{"compound": "Na₃GaP₂", "space_group": "Ibam", "method": "r²SCAN", "density [g cm⁻³]": 2.46, "decomposition energy (negative if stable) [meV/atom]": -2, "cohesive energy (E_coh) [eV atom⁻¹]": 2.68}
{"compound": "Sm₄RhSn₄", "space_group": "C2/m", "method": "r²SCAN", "density [g cm⁻³]": 8.13, "decomposition energy (negative if stable) [meV/atom]": 15, "DOS at E_F [per eV per atom]": 0.52}
{"compound": "Ba3SiO", "space_group": "Pnma", "method": "r2SCAN+rVV10", "⟨γ⟩_Wulff [J/m^2]": 0.61, "area fraction of the dominant facet family in the Wulff shape [%]": 62, "flatness of the equilibrium crystal habit": 1.03, "equilibrium crystal shape (ECS) elongation": 1.04, "Wulff crystal sphericity": 0.92, "energy of formation of a 5 nm nanocrystal [eV atom⁻¹]": -1.297}
{"compound": "BaSi2O5", "space_group": "P3121", "method": "HSE06", "computed bandgap energy [eV]": 5.9}
{"compound": "Sc₇Zr₂N₆", "space_group": "P3̄1m", "method": "r2SCAN+rVV10", "atomic volume [A^3/atom]": 14}
{"compound": "Ba₂LaCu₂TaO₉", "space_group": "P4/mmm", "system": "(110) surface plane", "method": "r²SCAN", "surface energy σ [J/m^2]": 1.2}
{"compound": "Nb₉Ga₄C₈", "space_group": "R3̄m", "method": "r²SCAN", "density [g cm⁻³]": 7.38, "decomposition energy (negative if stable) [meV/atom]": 35, "cohesive energy (E_coh) [eV atom⁻¹]": 6.72, "DOS at E_F [per eV per atom]": 0.36}
{"compound": "V₃WRe₅Al", "space_group": "I4/mmm", "system": "species: O2", "method": "r²SCAN", "−ΔE_rxn for O₂ uptake [eV per molecule]": 10.18, "first-step gravimetric O₂ capacity [%]": 0.6}
{"compound": "Y₂Ni₂O₇", "space_group": "Fd3̄m", "method": "r2SCAN+U", "net magnetic moment μ [Bohr magnetons per atom]": 0.0}
{"compound": "La3SnN", "space_group": "R-3m", "method": "PBEsol", "net magnetic moment μ [Bohr magnetons per atom]": 0.0}
{"compound": "tetragonal TlInSe₂", "method": "r2SCAN+rVV10", "modulus of rigidity (G) [GPa]": 16, "Young's modulus of elasticity [GPa]": 42}
{"compound": "Mg2AuO2Cl", "space_group": "R-3m", "method": "r²SCAN", "density [g cm⁻³]": 5.97, "decomposition energy (negative if stable) [meV/atom]": 110, "cohesive energy (E_coh) [eV atom⁻¹]": 4.28}
{"compound": "HgZn₂Si₃As₆", "space_group": "C2", "method": "DD-RSH-CAM with spin-orbit coupling", "computed bandgap energy [eV]": 1.6}
{"compound": "Be3B7N7Te3", "space_group": "P-3", "method": "r²SCAN", "density [g cm⁻³]": 3.52, "decomposition energy (negative if stable) [meV/atom]": 38, "cohesive energy (E_coh) [eV atom⁻¹]": 5.82}
{"compound": "Ni₂Rh₃", "space_group": "P2₁/m", "method": "r²SCAN", "density [g cm⁻³]": 11.01, "decomposition energy (negative if stable) [meV/atom]": 41, "cohesive energy (E_coh) [eV atom⁻¹]": 5.09, "DOS at E_F [per eV per atom]": 1.02}
{"compound": "YHfN₂", "space_group": "R3̄m", "method": "PBEsol", "density [g cm⁻³]": 9.72, "decomposition energy (negative if stable) [meV/atom]": -19, "DOS at E_F [per eV per atom]": 0.22}